Computed values

According to CCSD(T)//ωB97X-D3(BJ), the gas-phase dissociation BCl(OiPr) → B(OiPr) + Cl (remark: not checked against measurements) has a bond dissociation energy at 0 K of 3.05 eV.

According to CCSD(T)//ωB97X-D3(BJ), the gas-phase dissociation ZnMe(NEtMe) → Zn(NEtMe) + CH3 (remark: not checked against measurements) has a bond dissociation energy at 0 K of 3.34 eV.

According to ωB97M-V//ωB97X-D3(BJ), the gas-phase dissociation B(O)Me → BO + CH3 (remark: not checked against measurements) has a bond dissociation energy at 0 K of 5.02 eV.

At the PBE0-D3(BJ)//ωB97X-D3(BJ) level, the dissociation of SiF3I into SiF2I and F in the gas phase (remark: not checked against measurements) shows a bond dissociation energy at 0 K of 6.45 eV.

At the ωB97M-V//ωB97X-D3(BJ) level, Te(CF3) → Te + CF3 (gas phase) (remark: not checked against measurements) shows a bond dissociation energy at 0 K of 2.21 eV.

According to ωB97M-V//ωB97X-D3(BJ), the gas-phase bond fission C2Cl4 → 2 CCl2 (parent molecule: tetrachloroethylene) (remark: not checked against measurements) has a bond dissociation energy at 0 K of 4.84 eV.

According to ωB97M-V//ωB97X-D3(BJ), the gas-phase dissociation Se(OMe) → Se + OCH3 (remark: not checked against measurements) has a bond dissociation energy at 0 K of 2.34 eV.

At the PBE0-D3(BJ)//ωB97X-D3(BJ) level, the gas-phase dissociation Ru(CO)(CNMe) → Ru(CNMe) + CO (CNMe: methyl isocyanide) (remark: not checked against measurements; a ground state's spin is unsure) shows a bond dissociation energy at 0 K of 2.03 eV.

At the PBE0-D3(BJ)//ωB97X-D3(BJ) level, the gas-phase dissociation Hnacnac → CH3NC(CH3)CHCCH3 + NHMe (parent molecule: N,N'-dimethyl-2,4-pentanediimine (enamine)) (remark: not checked against measurements) shows a bond dissociation energy at 0 K of 4.39 eV.

According to PBE0-D3(BJ)//ωB97X-D3(BJ), the gas-phase dissociation SnH2(NCMe) → SnH(NCMe) + H (NCMe: acetonitrile) (remark: not checked against measurements) has a bond dissociation energy at 0 K of 2.58 eV.

According to CCSD(T)//ωB97X-D3(BJ), the dissociation of IrF2(NH2) into IrF(NH2) and F in the gas phase (remark: not checked against measurements; a ground state's spin is unsure) has a bond dissociation energy at 0 K of 3.74 eV.

At the B2GP-PLYP-D3(BJ)//ωB97X-D3(BJ) level, the gas-phase dissociation SOF → SO + F (remark: not checked against measurements) shows a bond dissociation energy at 0 K of 3.54 eV.